Computed values

When In1 Ta3 (P4/mmm) is calculated with HSE, the enthalpy of formation is -0.02 eV/atom.
We ran PET-OMAD-S (machine-learned potential) on K2 Pb2 S3 (C2/m) and found that its minimum optical phonon frequency ω_min at the Γ point (imaginary modes negative) is 36.20 cm⁻¹.